Computed values

Task: estimate the GGA-PBE result for Ru2CuNi (space group Pmmm) (+3% biaxial strain in the (001) plane, other dimensions held).
Answer: density of states within about 0.2 eV of the Fermi energy 1.345 states/eV per atom and mean magnitude of the group velocity on the Fermi surface 2.983 10⁵ m/s

Task: estimate the PET-OMat-S (machine-learned potential) result for C2SiTi (space group Cm, No. 8).
Answer: arithmetic mean of the Voigt and Reuss shear moduli 68.50 GPa, Young's modulus E in the Hill approximation 181.9 GPa, Poisson's ratio (Voigt–Reuss–Hill average) 0.327, polycrystalline P-wave velocity 8.747 km s⁻¹, isotropic aggregate VS 4.431 km s⁻¹ and θD from the mean sound velocity 647.8 K

Q: What does LDA give for BFeNi (space group Ima2, No. 46)?
A: The density of states within about 0.2 eV of the Fermi energy is 0.853 states/eV per atom, the spin polarisation in the vicinity of the Fermi level is -33.99 % and the largest local spin magnetic moment μ_spin is 1.580 μB.

Q: What does r²SCAN give for CdI2Mg3N2 (space group Cmm2, No. 35) (remark: doubtful)?
A: The hole effective mass (harmonic mean over directions) is 1.477 m_0.